| formula | symmetry | system | theory | remark | cleavage energy E$_{cl}$ [J/m²] |
|---|---|---|---|---|---|
| WSSe | R3m, No. 160 | 2D form, 2 layers | PET-MAD-S 1.6+D3(BJ) (machine-learned potential) | - | 0.52 |
| In2S3 | R-3m | sheet, 3 layers | r²SCAN+D3(BJ) | - | 0.30 |
| Fe2PCl | P4mm | sheet, 4 layers | LDA | doubtful | 0.43 |
| Cd2ZnCl6 | C2/m | sheet, 1 layer | PBE+D3(BJ) | - | 0.19 |